DFT results

| compound | space group | case | functional | result |
|---|---|---|---|---|
| MgSO₄ (100) | I4̄ | 13.1 Å film | HSEsol | calculated smallest direct gap 6.658 eV |
| ZrPt₂S₂Se₄ | Cm | 2D sheet, 4 layers | sX-LDA | calculated smallest direct gap 1.269 eV |
| Ge₂AlTaO₆ | R3 | 2D sheet, 2 layers | LDA (VWN) | calculated smallest direct gap 2.798 eV |
| CsScS2 | R3m | (11-20) surface, 17.2 Å film | PBEsol | calculated smallest direct gap 1.730 eV |
| CdGaNO | Pca2₁ | - | PBEsol | calculated smallest direct gap 0.538 eV |
| Ba₂GeO₂S₂ (010) | P2₁/m | 12.2 Å film | HSE06 | calculated smallest direct gap 4.384 eV |
| SrCaSi (110) | F4̄3m | 7.8 Å film | HSE12s | calculated smallest direct gap 0.428 eV |
| In2Al3P4Sb | Cm | (010) surface, 6.1 Å film | HISS | calculated smallest direct gap 1.403 eV |
| ScCuSSe | C2/m | - | HSE06 | calculated smallest direct gap 1.843 eV |
| ordered Mg₀.₂Zn₀.₈Se₀.₈Te₀.₂ (100) | Imm2 | 8.2 Å film | HSEsol | calculated smallest direct gap 2.539 eV |
| AlHfNbO₆ | P4₂nm | - | HISS+SOC | calculated smallest direct gap 4.855 eV; hole eff. mass (directional harmonic avg.) 1.776 mₑ |
| ordered In₀.₇₅Al₀.₂₅As (112̄0) | P3m1 | 4.2 Å film | r²SCAN | calculated smallest direct gap 2.188 eV |